DFT results

gas-phase dissociative ionization e⁻ + (CH2SiCl2)2 → C2H3Cl4Si2 (SMILES Cl[Si]1(Cl)[CH][Si](Cl)(Cl)C1) + H⁺ + 2 e⁻, parent molecule: 1,1,3,3-tetrachloro-1,3-disilacyclobutane by PBE0-D3(BJ)//ωB97X-D3(BJ) (remark: not checked against measurements) → 0 K thermochemical limit for the reaction 17.74 eV
gas-phase dissociative ionization e⁻ + WCl5(SMe2) → WCl5 + Me2S⁺ + 2 e⁻ by r2SCAN-D4//ωB97X-D3(BJ) (remark: not checked against measurements) → 0 K thermochemical limit for the reaction 9.35 eV
the gas-phase dissociative electron attachment e⁻ + C6F12O → i-C3F7⁻ + CF3CF2CO, parent molecule: perfluoro(2-methyl-3-pentanone) by ωB97M-V//ωB97X-D3(BJ) (remark: not checked against measurements) → 0 K thermochemical limit for the reaction 0.67 eV
dissociative electron attachment to gas-phase Ru(CO)4(PF3) forming PF3⁻ and Ru(CO)4 by r2SCAN-D4//ωB97X-D3(BJ) (remark: not checked against measurements) → 0 K thermochemical limit for the reaction 1.67 eV
PF3⁻ + Fe DEA channel of gaseous Fe(PF3) by B2GP-PLYP-D3(BJ)//ωB97X-D3(BJ) (remark: not checked against measurements; a ground state's spin is unsure) → 0 K thermochemical limit for the reaction 0.43 eV
gas-phase dissociative ionization e⁻ + MgH(tBu) → Mg(tBu) + H⁺ + 2 e⁻ by PBE0-D3(BJ)//ωB97X-D3(BJ) (remark: not checked against measurements) → 0 K thermochemical limit for the reaction 16.28 eV
gas-phase dissociative electron attachment e⁻ + MoMeF5 → MoMeF4⁻ + F by r2SCAN-D4//ωB97X-D3(BJ) (remark: not checked against measurements) → 0 K thermochemical limit for the reaction 1.16 eV
dissociative electron attachment to gas-phase SiF2(NH2)2 yielding F⁻ and SiF(NH2)2 by B2GP-PLYP-D3(BJ)//ωB97X-D3(BJ) (remark: not checked against measurements) → 0 K thermochemical limit for the reaction 3.66 eV